DFT results

| crystal | space group | system | theory | elastic constant C33 [GPa] | elastic constant C44 [GPa] | energy relative to the unstrained cell [meV/atom] | Poisson's ratio (Hill average) | longitudinal speed of sound in a polycrystal [km/s] | transverse speed of sound in a polycrystal [km/s] |
|---|---|---|---|---|---|---|---|---|---|
| InGaN2 | P-4m2 | +2.4% uniaxial strain along [001] | GGA-PBEsol | 232.4 | 102.9 | 2.816 | 0.296 | 6.176 | 3.326 |